Computed values

Task: estimate the vdW-DF-cx result for BaSrSn2N4 [#82] (+0.5% uniaxial deformation along [110]).
Answer: calculated smallest direct gap 1.169 eV

Q: What does HSE06 give for In5NP3As [#44] (-2% uniaxial deformation along [100])?
A: The calculated smallest direct gap is 0.406 eV.

Task: estimate the MN12-SX result for Ca2LaNbO6 [#87].
Answer: calculated smallest direct gap 4.898 eV

Task: estimate the r²SCAN+rVV10 result for SnPt2S4Se2 [#156] (+1.5% uniaxial deformation along [1-100]).
Answer: calculated smallest direct gap 1.062 eV

Task: estimate the HSE06 result for CuHg2GaS4 [#82] (fixed CuHg2GaSe4 cell).
Answer: calculated smallest direct gap 0.572 eV

Task: estimate the HISS+SOC result for LuSc3S4F4 [#107] (under biaxial strain of +0.75% in the (110) plane).
Answer: calculated smallest direct gap 2.146 eV, energy relative to the unstrained cell 0.949 meV/atom and mean in-plane stress, positive in tension 1.408 GPa

Task: estimate the RS-DDH result for GaAl2Sb3 [#156] (external pressure of 2 GPa).
Answer: calculated smallest direct gap 1.096 eV

Task: estimate the r²SCAN+D3(BJ)-ATM result for SO2 [#19].
Answer: calculated smallest direct gap 3.196 eV